Within HSE03, a thin (110)-oriented layer of Ti3WIr2 (roughly 9 Å in thickness, a {110} face of the cubic parent, outermost iridium substituted with cobalt) is found to have an E_vac − EF of 4.40 eV.